Computed values

Formula; Case; Method; Remark; Zinc-67 quadrupolar coupling C_Q [MHz]; EFG tensor asymmetry
amorphous In-Ga-Zn oxide (In:Ga:Zn = 2:1:1); Zn atom (bonded to 4 O at 1.89 to 2.08 Å), defect-free, quenched sample 7; r²SCAN; "such values missed their lab check; a learned potential made the glass"; -26.2; 0.43